Computed values

[hybrid DFT (HSE06)] (001) scheelite ZrGeO4 surface, 7.9 Å thick: calculated electronic band gap = 5.63 eV
[RPBE] rhombohedral GeLuScTiO6 (space group R3): calculated electronic band gap = 1.88 eV
[DFT (LDA)] triclinic YInAl6O12 (space group P1): calculated electronic band gap = 3.27 eV
[DFT (LDA)] (010) orthorhombic ScGaN2 surface (space group Pmmn), 9.0 Å thick: calculated electronic band gap = 1.49 eV
[r2SCAN+rVV10] monoclinic Ga3SeS2 (space group C2/m), 2D form, 2 monolayers: calculated electronic band gap = 2.20 eV
[HSE06@PBE] wurtzite AlSb (space group P63mc), (11-20) surface, 6.5 Å film: calculated electronic band gap = 1.03 eV; vs measured: bulk AlSb (sphalerite, F-43m): band gap 1.58 eV (300 K, indirect)
[HSE03] tetragonal SnPbO2 (space group P4mm): calculated electronic band gap = 0.97 eV
[HSE06@PBE] wurtzite ZnS (space group P63mc): calculated electronic band gap = 3.49 eV; vs measured: band gap 3.91 eV (2H, 2 K, gap at Gamma)